Calculated properties

| crystal | space group | case | functional | remark | result |
|---|---|---|---|---|---|
| RuNiAl$_{2}$ | P4/mmm | - | GGA-PBE | - | average DOS within approximately ±0.2 eV of the Fermi level 0.346 states/eV per atom; average Fermi velocity 5.341 10⁵ m/s |
| W | Im-3m | (111) surface, 3.6 Å film | r2SCAN+rVV10 | - | average DOS within approximately ±0.2 eV of the Fermi level 1.489 states/eV per atom |
| CuFeCl4 | C2/m | - | rev-vdW-DF2 | - | average DOS within approximately ±0.2 eV of the Fermi level 0.608 states/eV per atom; spin polarization ratio near the Fermi energy -94.69 %; largest on-site spin moment 3.663 μB |
| Fe | Fm$\bar{3}$m | (1 1 1) surface, 3.9 Å thick layer | GGA-PBE | - | average DOS within approximately ±0.2 eV of the Fermi level 1.823 states/eV per atom; spin polarization ratio near the Fermi energy 39.58 %; largest on-site spin moment 0.542 μB |
| NiAs-type PdSb | - | (11$\bar{2}$0) surface, 8.1 Å thick layer | GGA-PBE | - | average DOS within approximately ±0.2 eV of the Fermi level 0.479 states/eV per atom |
| ThPd$_{2}$H$_{2}$ | P6/mmm | (11$\bar{2}$0) surface, 9.2 Å thick layer | r2SCAN meta-GGA | - | average DOS within approximately ±0.2 eV of the Fermi level 0.443 states/eV per atom |
| TiS$_{2}$ | P$\bar{3}$m1 | - | DFT-LDA | - | average DOS within approximately ±0.2 eV of the Fermi level 0.210 states/eV per atom; average Fermi velocity 3.933 10⁵ m/s |
| MoReS4 | Cm | sheet, 3 layers | GGA-PBE | - | average DOS within approximately ±0.2 eV of the Fermi level 0.451 states/eV per atom |
| beta-Nb2N | P-31m | (11-20) surface, 5.2 Å film | DFT-LDA | - | average DOS within approximately ±0.2 eV of the Fermi level 0.860 states/eV per atom |
| PdTeSe | P2$_{1}$/c | (0 1 0) surface, 12.8 Å thick layer | GGA-PBE | - | average DOS within approximately ±0.2 eV of the Fermi level 0.627 states/eV per atom |
| δ-Pd$_{2}$Al$_{3}$ | P$\bar{3}$m1 | (0001) surface, 10.4 Å thick layer | DFT-LDA | - | average DOS within approximately ±0.2 eV of the Fermi level 0.228 states/eV per atom |
| IrSi$_{2}$ | Fm$\bar{3}$m | (1 1 1) surface, 13.1 Å thick layer | vdW-DF-C09 | - | average DOS within approximately ±0.2 eV of the Fermi level 0.458 states/eV per atom |
| VReSi4 | - | (100)-cut slab, about 8 Å thick ({001} on the underlying tetragonal axes) | r2SCAN meta-GGA | - | average DOS within approximately ±0.2 eV of the Fermi level 0.554 states/eV per atom |
| Si$_{2}$GeC | Cm | - | optB88-vdW | - | average DOS within approximately ±0.2 eV of the Fermi level 0.122 states/eV per atom |
| Co$_{6}$Pd | C2/m | - | vdW-DF-C09 | - | average DOS within approximately ±0.2 eV of the Fermi level 1.137 states/eV per atom; spin polarization ratio near the Fermi energy -73.43 %; largest on-site spin moment 1.708 μB |
| ThTl3 | - | (111) film, about 11 Å thick, with Y for the outermost Th | r2SCAN+SOC | doubtful | average DOS within approximately ±0.2 eV of the Fermi level 0.676 states/eV per atom |
| hexagonal WN | P$\bar{6}$m2 | - | GGA-PBEsol | - | average DOS within approximately ±0.2 eV of the Fermi level 0.512 states/eV per atom; average Fermi velocity 7.066 10⁵ m/s |
| NiCu5 | C2/m | - | r2SCAN meta-GGA | - | average DOS within approximately ±0.2 eV of the Fermi level 0.383 states/eV per atom |
| NiAl$_{2}$ | Immm | (0 0 1) surface, 16.0 Å thick layer | GGA-PBEsol | - | average DOS within approximately ±0.2 eV of the Fermi level 0.465 states/eV per atom |
| TiTaSi$_{4}$ | F222 | (1 1 0) surface, 6.2 Å thick layer | r2SCAN+rVV10 | - | average DOS within approximately ±0.2 eV of the Fermi level 0.578 states/eV per atom |
| phi-AgIn$_{2}$ | - | (1 0 1) surface, 13.4 Å thick layer | GGA-PBE | doubtful | average DOS within approximately ±0.2 eV of the Fermi level 0.428 states/eV per atom |
| TaC | - | (001) surface slab, approximately 11 Å thick, with Hf on the outermost Ta sites | GGA-PBEsol | - | average DOS within approximately ±0.2 eV of the Fermi level 0.313 states/eV per atom |
| Cu | Fm$\bar{3}$m | (0 0 1) surface, 3.6 Å thick layer | WC | - | average DOS within approximately ±0.2 eV of the Fermi level 0.339 states/eV per atom |
| rock-salt LaAs | Fm$\bar{3}$m | - | WC | doubtful | average DOS within approximately ±0.2 eV of the Fermi level 0.113 states/eV per atom |
| B1 ZrN | - | (1 1 0) surface, 9.7 Å thick layer | AM05 | - | average DOS within approximately ±0.2 eV of the Fermi level 0.307 states/eV per atom |
| WMoTe4 | Pmn21 | sheet, 3 layers | optB86b-vdW | - | average DOS within approximately ±0.2 eV of the Fermi level 0.256 states/eV per atom |
| PtPdSi | F$\bar{4}$3m | (1 1 0) surface, 6.1 Å thick layer | GGA-PBEsol | - | average DOS within approximately ±0.2 eV of the Fermi level 0.233 states/eV per atom |
| MoRuSi | F$\bar{4}$3m | - | r2SCAN meta-GGA | - | average DOS within approximately ±0.2 eV of the Fermi level 0.150 states/eV per atom; average Fermi velocity 3.405 10⁵ m/s |
| PtNiSi$_{2}$ | Pmc2$_{1}$ | (0 1 0) surface, 17.2 Å thick layer | DFT-LDA | - | average DOS within approximately ±0.2 eV of the Fermi level 0.416 states/eV per atom |
| TiTaAl$_{4}$ | Amm2 | (0 1 0) surface, 5.8 Å thick layer | optB88-vdW | - | average DOS within approximately ±0.2 eV of the Fermi level 0.589 states/eV per atom |
| MoVS$_{4}$ | Pmmn | two-dimensional structure, 2 monolayers | DFT-LDA | - | average DOS within approximately ±0.2 eV of the Fermi level 0.536 states/eV per atom |
| ThB$_{12}$ | Fm$\bar{3}$m | (0 0 1) surface, 7.6 Å thick layer | r2SCAN+SOC | doubtful: the average over energy may be far from the value at the Fermi level itself, and can even change the other way | average DOS within approximately ±0.2 eV of the Fermi level 0.374 states/eV per atom |